Computed values

- Ba4Pt2Br in R-3m: r2SCAN+rVV10 per-atom electron population of the occupied Ba(5p) states 6.0, DOS-weighted average of E − EF over occupied Ba 5p states -14.16 eV, per-atom electron population of the occupied Pt(5d) states 9.5, DOS-weighted average of E − EF over occupied Pt 5d states -2.97 eV, per-atom electron population of the occupied Br(4p) states 5.8, DOS-weighted average of E − EF over occupied Br 4p states -5.46 eV
- Na3Cd2PdO6 in C2/m: DFT (r2SCAN) calculated energy gap for the semiconducting spin direction 2.15 eV
- Cs5Pt2At in I4/mcm: DFT (r2SCAN) per-atom electron population of the occupied Cs(5p) states 6.0, occupied Cs 5p band center relative to the valence band maximum -9.05 eV, per-atom electron population of the occupied Pt(5d) states 9.7, occupied Pt 5d band center relative to the valence band maximum -0.28 eV, per-atom electron population of the occupied At(6p) states 5.7, occupied At 6p band center relative to the valence band maximum -2.74 eV
- AcPdSb in P63/mmc: r2SCAN+rVV10 minimum Pd–Sb interatomic distance 2.70 angstrom, minimum Ac–Pd interatomic distance 3.45 angstrom
- Y2ZnGa9 in P4/mmm: DFT (r2SCAN) NN Ga–Ga separation 2.77 angstrom, minimum Zn–Ga interatomic distance 2.77 angstrom, minimum Y–Ga interatomic distance 3.02 angstrom
- Sc2AlSi2 in P4/mbm: DFT (r2SCAN) EFG tensor eigenvalue Vzz for Sc 1.86 ×10²¹ V/m², asymmetry parameter η of the Sc EFG tensor 0.58, absolute value of eQV_zz/h at the scandium nucleus 9.89 MHz, highest-frequency Sc NQR line 2.05 MHz, EFG tensor eigenvalue Vzz for Al -0.38 ×10²¹ V/m², asymmetry parameter η of the Al EFG tensor 0.00
- Y12Co6Pb in Im-3: DFT (r2SCAN) net magnetization 0.013 T, spin polarization ratio at the Fermi level 3 %
- Sr2AgO3 in Immm: DFT (r2SCAN) Ag 4d partial density of states at the Fermi level per eV per Ag atom 0.22, Sr 4d partial density of states at the Fermi level per eV per Sr atom 0.009, O 2p partial density of states at the Fermi level per eV per O atom 0.12
- TiVRhAl in F-43m: DFT (r2SCAN) per-atom electron population of the occupied Ti(3d) states 2.9, occupied Ti 3d band center relative to the valence band maximum -2.29 eV, per-atom electron population of the occupied V(3d) states 3.9, occupied V 3d band center relative to the valence band maximum -1.83 eV, per-atom electron population of the occupied Rh(4d) states 8.3, occupied Rh 4d band center relative to the valence band maximum -3.36 eV
- Mg2Ir2Ge3 in C2/m: DFT (r2SCAN) unscreened Drude plasma energy 4.72 eV, lowest principal unscreened plasma frequency 3.73 eV, lowest plasmon excitation energy 18.93 eV, percentage of solar radiation absorbed by an opaque slab 48 %, VLT (10 nm film) 33 %, width of the hyperbolic frequency range 0.00 eV
- SrCa3N2I2 in P3m1: DFT (r2SCAN) mean net atomic charge of Sr from Bader analysis 1.40 e, mean net atomic charge of Ca from Bader analysis 1.45 e, mean net atomic charge of N from Bader analysis -2.04 e, mean net atomic charge of I from Bader analysis -0.83 e
- Cs2KSn2Br7 in I4/mmm: r2SCAN+rVV10 mean Bader basin volume V_Bader of Cs 41.8 Å^3, mean Bader basin volume V_Bader of K 28.1 Å^3, mean Bader basin volume V_Bader of Sn 21.8 Å^3, mean Bader basin volume V_Bader of Br 43.6 Å^3